Calculated properties

Crystal & Symmetry & Functional & Calculated band gap with SOC [eV] \\
\hline
OsMgPbO6 & #149 & HSE06 hybrid DFT & 0.00 \\
SnLa3O6 & #36 & HSE06 hybrid DFT & 0.00 \\
ordered HgTe0.25Se0.5S0.25 & #121 & HSE06 hybrid DFT & 0.00 \\
Al3Pt2Sc2Ge & #8 & r2SCAN meta-GGA & 0.00 \\